DFT results

When Hf4MnGa [P4/mcc] is calculated with SevenNet-0 (machine-learned potential) (remark: without LO-TO splitting), the ω_max(Γ) is 238 1/cm.
When Ni3Pt3Ti2 [Pmmm] is calculated with PET-OMat-S (machine-learned potential) (remark: without LO-TO splitting), the ω_max(Γ) is 238 1/cm.
When CdCr2O6V [R3] is calculated with SevenNet-0 (machine-learned potential) (remark: without LO-TO splitting), the ω_max(Γ) is 603 1/cm.
When K2LiBi [Cmcm] is calculated with PET-MAD-S 1.6 (machine-learned potential) (remark: without LO-TO splitting), the ω_max(Γ) is 422 1/cm.
When InMnNi6 [P4/mmm] is calculated with SevenNet-0 (machine-learned potential) (remark: without LO-TO splitting), the ω_max(Γ) is 248 1/cm.
We ran vdW-DF3-opt1 on TaRh [P4/nmm] (remark: without LO-TO splitting) and found that its ω_max(Γ) is 199 1/cm.
When AuPtSr2Zn12 [I4/mmm] is calculated with PBEsol (remark: without LO-TO splitting), the ω_max(Γ) is 199 1/cm.
We ran PET-OMat-S (machine-learned potential) on Mg4LaIn3 [P4/mmm] (remark: without LO-TO splitting) and found that its ω_max(Γ) is 227 1/cm.
When NaNCO [R3m] (at 12 GPa) is calculated with LDA (remark: without LO-TO splitting), the ω_max(Γ) is 2393 1/cm.
We ran LDA on CaS3Ti [Pm-3m] (remark: without LO-TO splitting) and found that its ω_max(Γ) is 402 1/cm.
When Rh3Cu7 [Cm] is calculated with PET-OMat-S (machine-learned potential) (remark: without LO-TO splitting), the ω_max(Γ) is 255 1/cm.
When Zr3Bi2As [Cmcm] is calculated with PBEsol (remark: without LO-TO splitting), the ω_max(Γ) is 222 1/cm.
We ran PBEsol on Fe2CoAlC [P4/mmm] (remark: without LO-TO splitting) and found that its ω_max(Γ) is 719 1/cm.
When AlCdCu4 [C2/m] is calculated with PET-OMAD-S (machine-learned potential) (remark: without LO-TO splitting), the ω_max(Γ) is 293 1/cm.
When CsHMoN2O9 [P2_1/c] is calculated with PBEsol (remark: without LO-TO splitting), the ω_max(Γ) is 2976 1/cm.
When AgCu2Ru [P2/m] is calculated with MACE-MPA-0 (machine-learned potential) (remark: without LO-TO splitting), the ω_max(Γ) is 223 1/cm.